Computed values

DFT-r2SCAN predicts that a neutral missing N atom (V_N) in PdCo3N (Pm-3m) (40-atom cell, from the pure elements) has a ΔEf of 0.72 eV.
r2SCAN-L gives a neutral native Se interstitial (Se_i) in ordered PtS0.2Se1.8 (P3m1) (45-atom cell, from the pure elements) (remark: doubtful: it includes the strain energy of another functional's geometry) a ΔEf of 2.27 eV.
DFT-r2SCAN gives a neutral S vacancy (site 3 of 3) in Pb7S5Se2 (I4/mmm) (28-atom cell, from the pure elements) (remark: doubtful: it includes the strain energy of another functional's geometry) a ΔEf of 2.31 eV.
BEEF-vdW predicts that a neutral As vacancy (site 3 of 4) in Al4B3P3As4 (R3m) (56-atom cell, from the pure elements) (remark: doubtful: it includes the strain energy of another functional's geometry) has a ΔEf of 2.10 eV.